formula; symmetry; functional; result
Co4PtNi4; I4/mmm; DFT-PBEsol; "D(E) averaged from about 0.2 eV below to about 0.2 eV above EF 0.959 states/eV per atom; spin polarization near the Fermi level -62.01 %; largest local magnetic moment (spin contribution) 1.679 μB"
FeMn₃B₃C; Pm; AM05; net spin moment 0.79 Bohr magnetons per atom